When the reaction RuCp2* → Ru(cyclo[CCHCHCHCH])(Cp)* + H* on Al-terminated RuAl(100) precovered with 16.1 H per nm² (surface cell area 1.61 nm²) is calculated with harmonic transition-state theory on r2SCAN+rVV10//rev-vdW-DF2 (remark: the same calculation in rev-vdW-DF2 missed its lab check on clean surfaces' barriers; the barrier may be too high, as the path starts above the reactants' lowest state; the barrier may be too low, as DFT didn't follow the whole path; any barrier to entering the layer is left out; may be too fast, as any rise to the separated fragments isn't counted), the log10 γ (reaction probability per gas-phase collision with the surface, no blocking by the layer, 300 °C) is 0.0.

When the band of the Mo-O stretch of O bonded to Mo (one mode per cell) at the reacting site before the step O-MoOCl3* + NH3 → O-MoOCl2(NH2)* + HCl (earlier: MoOCl4 binds at O-H and loses Cl as HCl) on α-cristobalite SiO2(101) with 4.9 single silanols per nm² (1.6 nm² cell) is calculated with DFT-PBEsol (remark: not checked against measurements), the IR intensity per cell with the field normal to the surface is 10 km/mol.

When Os on Ti's site in rutile TiO2 (space group P42/mnm) (net spin 2 μB at charge +2 and 3 μB at charge +1) is calculated with DD-r2SCAN + one-dimensional multiphonon theory with HSE06 coupling (remark: depends on the cell's size; the host also self-traps holes; from an extrapolated curve; depends on where the coupling is taken; such values missed their lab check badly, and real capture can be far faster), the hole capture cross section by direct multiphonon emission at room temperature for the defect in charge state +1 is 5.4e-18 cm².

When a magnesium substitutional on silicon paired with a sulfur substitutional on carbon in 4H-SiC (space group P6₃mc) (4H polytype, charge +1, spin 1/2, on the quasi-cubic site of C and the quasi-cubic site of Si, about C1 symmetry, nucleus: S with 3 Si at 2.16 to 2.17 Å and 1 Mg at 2.36 Å, part of the defect, 3.29 Å from the atom with the most spin) is calculated with PBEsol on HSE06 geometries (remark: the isotropic part lacks core polarization), the ³³S Fermi contact hyperfine coupling is -2.48 MHz and the dipolar part T of the ³³S hyperfine tensor (A∥ = A_iso + 2T) is 0.51 MHz.

When a single In adatom at a triangular-microfacet step edge (B step) on the (111) face of Al is calculated with transition-state theory on r2SCAN+rVV10 (remark: this method missed its lab check on barriers; only a scale, as the barrier is under 3 kT), the hop-over (roll-over) step-descent rate per path at 400 °C is 4.6e+10 s⁻¹.

When one He atom in amorphous GeSe2 (at one cell's bottleneck, centred 2.58 Å from the nearest atom of the undisturbed glass, closest contact He to Se 2.72 Å, at the transition state) is calculated with r2SCAN+rVV10 (remark: a learned potential made the glass), the net atomic charge on He (Bader) is -0.04 e, the maximum atomic displacement of the glass is 0.28 Å and the deformation energy of the glass is 0.07 eV.

We ran PBEsol + Landauer transport on the W-doped Σ5 (001) twist grain boundary of fcc Rh (substitutional at Rh site, 2.77 solute atoms/nm²) (remark: the same calculation in r2SCAN missed its lab check on pure metals' clean boundaries; the solute changed the boundary's structure; may not be converged) and found that its added area-specific resistance vs. the undoped boundary is 0.094 fΩ m², its RA is 0.515 fΩ m², its mean reflection coefficient for electrons is 54.9 % and its conductance per area from the Landauer formula is 1.066 ×10¹⁵ S/m².

When an O atom (bonded to 3 Ga; 2.97 Å from the defect) at an O vacancy holding one H (charge +1; as H on metal; the missing O was bonded to 1 Ga and 3 Zn; nearest metals Zn at 1.9 Å, Zn at 1.9 Å, Ga at 2.4 Å, Zn at 3.0 Å and Ga at 3.4 Å) in amorphous phase of In-Ga-Zn-O with 1:3:2 cation stoichiometry is calculated with HSE06 on r2SCAN geometries (remark: such values missed their lab check; a learned potential made the glass), the oxygen-17 quadrupolar coupling C_Q is -4.02 MHz.

When B_Si substitutional defect at the coincidence-site interface of tetragonal-phase WSi₂(110) and N-terminated TiN(111) (solute coverage 1 atom per 0.71 nm², 4:9 coincidence cell, 0.2° rotation, TiN strained 1.2% and 0.4%) is calculated with DFT-PBEsol (remark: the same calculation in r2SCAN missed its lab check; an idealized interface, with no sites tried inside the TiN; the fracture surfaces are metastable), the change in Griffith work of interfacial separation per solute atom (Rice-Wang, negative if embrittling), solute on the TiN fracture surface is -1.04 eV.

We ran ωB97M-V//ωB97X-D3(BJ) on the gas-phase dissociation V(NtBu)F3⁺ → V(NtBu)F2⁺ + F (remark: not checked against measurements; the double hybrid and the other functionals disagree; spin-contaminated; the ion is at best metastable) and found that its dissociation energy D_0 is 3.72 eV.

We ran DFT-r2SCAN on an O atom (bonded to 3 In and 1 Zn; 3.82 Å from the defect) at two interstitial H from a split H2 (charge 0; as one H on metal and a hydroxyl; the metals nearest to either H are In at 1.8 Å, Zn at 2.3 Å, Zn at 2.4 Å, In at 2.8 Å and In at 2.8 Å) in amorphous In-Zn oxide (In:Zn = 5:1) (remark: such values missed their lab check; a learned potential made the glass) and found that its oxygen-17 quadrupolar coupling C_Q is -2.75 MHz and its asymmetry ηQ of the quadrupole coupling tensor is 0.71.

We ran r2SCAN on r2SCAN+rVV10 geometries on an N atom (bonded to 2 C and Hf; one of 2 alike) of intact adsorbed Hf(NMe2)4 on bare Si0.5Ge0.5(100), with buckled dimers (p(2×2)) (coverage 0.82 per nm²) (remark: one random arrangement of the alloy; a bond of the surface opens) and found that its Bader charge on N in the ground state is -1.26 e, its Bader charge on N in the core-hole state, including the charge of the hole is -1.19 e and its adsorbate Bader electron gain in the core-hole state (overstates charge transfer) is 0.31.

When an O atom (bonded to 2 Ga and 1 Zn; 2.69 Å from the defect) at an O vacancy holding one H (charge -1; as H on metal; the missing O was bonded to 3 Ga; nearest metals Ga at 1.6 Å, Ga at 1.7 Å, Ga at 2.2 Å, Ga at 3.2 Å and Ga at 3.3 Å) in a-GaZnO (Ga:Zn = 5:1) is calculated with DFT-r2SCAN (remark: not checked against measurements; a learned potential made the glass; metals trap two of the electrons; without the cell's charged background, about 0.2 eV higher per unit of positive charge; with the core hole its sign may differ), the O 1s XPS binding energy shift (initial-state approximation) referenced to the mean of all O sites in the defect-free film is 0.04 eV and the O 1s binding energy shift in the initial-state approximation, relative to the same atom without the defect is -0.01 eV.

We ran RPBE//rev-vdW-DF2 on the surface step Al(CH₃)₃(ads) → Al(CH₃)₂(ads) + CH₃(ads) on Al/Co-terminated CoAl(110) with a preadsorbed CH₂CHCH₂ coverage of 3.3 nm⁻² (surface cell area 0.91 nm²) (remark: only an estimate, as no saddle converged; DFT didn't follow the whole path) and found that its reverse reaction barrier with respect to separately adsorbed products is 1.65 eV and its transition-state level on the energy profile, with the gas-phase reactant as zero is 1.29 eV.

We ran rev-vdW-DF2 on a parallel bilayer of GaSe-type AlS on PtS2 sliding from AbC AbbA to AbC BccB stacking (site order bottom to top, uppercase = anion, coherently strained layers) (remark: not checked against measurements; this method probably binds layers somewhat too strongly) and found that its interlayer binding energy (in AbC AbbA stacking) is 17.92 meV/Å², its per-cell sliding energy barrier out of AbC AbbA stacking is 18.60 meV per unit cell, its sliding energy barrier per unit area out of AbC AbbA stacking is 1.698 meV/Å^2 and its sliding energy barrier per cell from AbC BccB stacking is 12.64 meV per unit cell.

When the Si-O bond-breaking step in the wet etch of Si(CH₃)(OH)₂-OSi(OH)₃ (low-k organosilicate glass cluster model) by aqueous HF with HCl (reactants plus 3 explicit H2O, preformed etchant complex conc. 1 M, associative mechanism) is calculated with ωB97M-V/SMD//B3LYP-D4 (remark: this method missed its lab check), the electronic energy of the product complex relative to the isolated reactants is -81.0 kJ mol⁻¹.

When an O atom (neighbours Ga at 1.87 Å (which has 3 O), Ga at 1.88 Å (5 O), Ga at 1.98 Å (5 O); 3.06 Å from the defect) at an O vacancy (charge 0; the missing O was bonded to 3 Ga; nearest metals Ga at 1.4 Å, Ga at 1.6 Å, Ga at 2.0 Å, Zn at 3.4 Å and Ga at 3.5 Å) in a-GaZnO (Ga:Zn = 2:1) is calculated with DFT-r2SCAN (remark: such values missed their lab check; a learned potential made the glass), the oxygen-17 quadrupolar coupling C_Q is 4.90 MHz and the asymmetry ηQ of the quadrupole coupling tensor is 0.56.

When an O atom (bonded to 2 In and 2 Zn; 3.75 Å from the defect) at an O vacancy holding one H (charge -1; as H on metal; the missing O was bonded to 2 In and 2 Zn; nearest metals Zn at 1.8 Å, In at 1.8 Å, Zn at 2.3 Å, In at 2.3 Å and Zn at 3.3 Å) in amorphous In-Zn oxide (In:Zn = 2:1) is calculated with DFT-r2SCAN (remark: such values missed their lab check; a learned potential made the glass; the structure isn't a minimum in HSE06; it may ionize in a larger cell; metals trap two of the electrons, and in HSE06 such forms are almost never as stable as charge +1), the oxygen-17 quadrupolar coupling C_Q is 2.52 MHz and the asymmetry ηQ of the quadrupole coupling tensor is 0.70.

We ran DFT-HSE06 on a carbon substitutional on silicon paired with a vacant nitrogen site in β-Si₃N₄ (3-fold Si-coordinated N site, mean distance 1.74 Å, total magnetic moment 0 μB for q = -1 and 1 μB for q = -2, metastable configuration for q = -2) (remark: such values missed their lab check) and found that its Franck–Condon energy EFC in final charge state -1, from the ground-state geometry of initial charge state -2 is 0.95 eV, its mean number of phonons emitted (Huang–Rhys factor) on relaxing in charge state -1 from the charge -2 geometry is 19, its accepting-mode phonon energy ħΩ for charge state -1, along the -1/-2 configuration coordinate is 44 meV, its Franck–Condon energy EFC in final charge state -2, from the ground-state geometry of initial charge state -1 is 0.78 eV, its mean number of phonons emitted (Huang–Rhys factor) on relaxing in charge state -2 from the charge -1 geometry is 16 and its accepting-mode phonon energy ħΩ for charge state -2, along the -1/-2 configuration coordinate is 40 meV.

We ran DFT-r2SCAN on rhodium at an interstitial site in Ta₄N₅ (space group I4/m) and found that its q_Bader(Rh) is 0.00 e, its local magnetic moment on Rh is 0 Bohr magnetons, its trace of the relaxation volume tensor is 8.6 Å^3 and its nearest Rh–N separation is 1.97 Å.

When the reaction Si3H8* → SiH3SiH2* + SiH3* on Si-terminated PtSi(011) (axes b < a < c) precovered with 5.1 F per nm² (surface cell area 1.58 nm²) is calculated with harmonic transition-state theory on RPBE//rev-vdW-DF2 (remark: the barrier may be too high, as the path starts above the reactants' lowest state; the surface itself rearranges; the layer rearranges into a higher form than its reference, and a lower one may exist), the log10 of the reverse reaction rate per site in s⁻¹ at unit coverages and 300 °C is -16.0 and the log10 γ (reaction probability per gas-phase collision with the surface, no blocking by the layer, 300 °C) is -39.9.

When an erbium substitutional on zinc in ordered Mg₀.₁₂₅Zn₀.₈₇₅Se (space group F4̄3m) (ordered compound, not a random alloy, Wyckoff site 4b, 4 × Se at d_avg = 2.47 Å) is calculated with r2SCAN with HSE06 band edges + a hydrogenic model with r2SCAN's band mass (remark: the host's gap may be too narrow; this method missed its lab check; 4f levels left out), the (+1/0) charge transition level above the VBM is 2.47 eV and the donor ionization energy (+1/0) is 0.02 eV.

When Ir(100) with adsorbed CH₃CHCHC is calculated with rev-vdW-DF2 (remark: this method missed its lab check), the formation energy w.r.t. CH₄(g) + H₂(g) is 2.54 eV.

When an indium substitutional on hafnium paired with copper at an interstitial site in monoclinic HfO₂ (space group P2₁/c) (energetically preferred configuration in each charge state) is calculated with DFT-HSE06 (remark: not checked against measurements), the (+2/+1) charge transition level above the VBM is 0.85 eV, the ∂(ε(+2/+1) − E_VBM)/∂P is -3 meV/GPa and the pressure derivative of the (+2/+1) level depth below the conduction-band minimum is 4 meV/GPa.